[rev-vdW-DF2] NH2 adsorbed on Mo(110) precovered with 8.9 Cl per nm², 1.12 nm² cell: shortest bond from adsorbate N to surface Mo = 2.11 Å, N-H bond length within the adsorbate = 1.03 Å